{"compound": "alpha-germanium", "system": "S(Ge)-Al(Ge), at the measured lattice, charge 0, spin 1/2, about C3v symmetry, nucleus: Ge with 4 Ge at 2.45 Å, 6.1 Å from the atom with the most spin, mean of 6 alike", "method": "DD-PBE0 on HSE06 geometries", "remark": "the cell is far too small for this state; sensitive to the k-mesh", "Voronoi spin population of the atom [electrons]": 0.012}
{"compound": "amorphous 2:1:3 indium-gallium-zinc oxide", "system": "O atom (bonded to 1 In and 2 Zn; 3.61 Å from the defect) at interstitial H (charge +1; as a hydroxyl; nearest metals Zn at 2.4 Å, Zn at 2.5 Å, Zn at 2.6 Å, Ga at 2.9 Å and Zn at 3.2 Å)", "method": "HSE06 on r2SCAN geometries", "remark": "such values missed their lab check; a learned potential made the glass; includes a lasting rearrangement of the glass", "oxygen-17 quadrupolar coupling C_Q [MHz]": -3.61}
{"compound": "WSe2 (tungsten diselenide)", "system": "W recoil, 2H polytype, bonded to 6 Se, 150-atom cell at 0 K, at r2SCAN+rVV10's lattice, kicked about 3° off [10-10], 65° from pointing at a bonded neighbour, on a line that passes 1.5 Å from the W atom 2.9 Å ahead, one trajectory after a recoil of 29.7 eV", "method": "r2SCAN molecular dynamics", "kinetic energy of the primary knock-on atom at 97.07 fs [eV]": 0.10, "kinetic energy of the primary knock-on atom at 145.83 fs [eV]": 0.18, "kinetic energy of the primary knock-on atom at 212.35 fs [eV]": 0.02, "kinetic energy of the primary knock-on atom at 317.51 fs [eV]": 0.19, "kinetic energy of the primary knock-on atom at 469.41 fs [eV]": 0.72, "kinetic energy of the primary knock-on atom at 707.26 fs [eV]": 0.15}
{"compound": "a Ga vacancy near the interface of Si3N4 on the polar faces of Al0.25Ga0.75N", "system": "0.7 Å into the Al0.25Ga0.75N from interface 1, the metal face, (0001), of Al0.25Ga0.75N against Si3N4, at a site bonded to 4 N", "method": "hybrid DFT (HSE06)", "remark": "one site in one model; includes a wider rearrangement of the stack; not converged with the cell's size; this method missed its lab check; includes rebonding", "ΔQ = (Σ mi ΔR_i²)^½ between charge states +3 and +1 [amu^½ Å]": 8.4}